Calculated properties

Na2TlHf6N9 (P-31m)
functional: DFT (PBEsol)
magnetic moment per atom: 0.00 μB per atom